DFT results

Zn3CoF8 [C2/m]; DFT (LDA); largest local magnetic moment (spin contribution): 2.597 μB
tetragonal Ba4 In1 Mg1 [P4/mmm]; DFT-PBEsol; V/N: 45.1 Å3/atom
Sn2Ge3 [Cm]; DFT-r2SCAN; lattice parameter along the a axis: 7.404 angstrom; unit-cell parameter b: 4.275 angstrom; lattice constant c: 17.63 angstrom
tetragonal B1 Co1 Mg1 [P4/nmm], (101) face, d_slab = 11.9 Å; DFT-HSE06; work function: 4.76 eV